First-principles data

Within DFT-PBEsol, monoclinic Li₂ThGeSe₃S [Pm, #6] is found to have a B0 of 43 GPa.
monoclinic SnPtO₄ [P2/m, #10] was studied in DFT-PBEsol, where its B0 equals 194 GPa.